Calculated properties

rhombohedral BiScO3 in R3m
functional: TPSS
remark: doubtful: it includes the strain energy of another functional's geometry
formation energy: -2.40 eV per atom

orthorhombic Ta2NbMoP4 in Pmm2
functional: LDA
remark: doubtful: it includes the strain energy of another functional's geometry
formation energy: -0.97 eV per atom

GeBi2Se2Te2 in I-4m2
functional: PBE
formation energy: -0.12 eV per atom

Sc2Sb2SeTe5 in Cm
functional: PET-OMAD-S (machine-learned potential)
formation energy: -0.69 eV per atom

tetragonal SnTiSe4 in I-4
functional: MACE-MPA-0 (machine-learned potential)
formation energy: -0.57 eV per atom

rhombohedral CuAlTe2 in R-3m
functional: PET-OMAD-S (machine-learned potential)
formation energy: -0.14 eV per atom

hexagonal Ga2NP in P-6m2
functional: LDA
formation energy: 0.34 eV per atom

tetragonal Ba2HfMnO6 in P4/mmm
functional: PBEsol
remark: not the ground state; doubtful: it includes the strain energy of another functional's geometry
formation energy: -2.97 eV per atom

orthorhombic HfTaNbN3 in Imm2
functional: r2SCAN
remark: doubtful: it includes the strain energy of another functional's geometry
formation energy: -1.37 eV per atom

tetragonal Pb2TiMnO6 in P4/mmm
functional: WC
formation energy: -2.03 eV per atom

GaSbPAs in R3m
functional: SCAN
remark: doubtful: it includes the strain energy of another functional's geometry
formation energy: 0.01 eV per atom

InAl6P2Sb5 in R3m
functional: PBEsol
formation energy: -0.15 eV per atom

PbMgS2 in R3m
functional: LDA
formation energy: -0.88 eV per atom

monoclinic NbPtS4 in P2/m
functional: LDA
remark: doubtful: it includes the strain energy of another functional's geometry
formation energy: -0.76 eV per atom

trigonal Al3PAsSb in P3m1
functional: PBEsol+D3(BJ)
formation energy: -0.25 eV per atom

orthorhombic HfSi in Cmmm, initial space group Amm2
functional: PET-MAD-S 1.6 (machine-learned potential)
formation energy: -0.44 eV per atom
measured: HfSi (Pnma): formation enthalpy = -34 kcal/mol (298 K, listed as formation energy)